formula & case & theory & remark & projectile dNN (t = 0.8 fs) [angstrom] & projectile dNN (t = 5 fs) [angstrom] & projectile dNN (t = 9.2 fs) [angstrom] & projectile dNN (t = 13.4 fs) [angstrom] & projectile dNN (t = 17.8 fs) [angstrom] & projectile dNN (t = 23.7 fs) [angstrom] \\
\hline
β-phase Si3N4(0001) with NH2 at 6.0 and NH at 6.0 per nm², following replacement of 4.0 NH2 per nm² with F & one impact of a neutral 50 eV Ar atom, perpendicular impact on a slab at 0 K, lateral offsets of 1.43 Å from F lying 0.2 Å below the uppermost host atom and 1.64 Å from H lying 0.8 Å below it, depth negative above that atom & r²SCAN molecular dynamics & one trajectory, not a mean & 3.22 & 2.65 & 2.15 & 1.79 & 1.75 & 1.57 \\